Calculated properties

Calculations on Ba2SrWO6 (space group C2/m) with r2SCAN+D3(BJ)-ATM (remark: doubtful: it includes the strain energy of another functional's geometry) yield an energy of mixing ΔE<sub>mix</sub> (reference states: Ba<sub>3</sub>WO<sub>6</sub> and Sr<sub>3</sub>WO<sub>6</sub>, both in space group C2/m) of -67.66 meV per atom.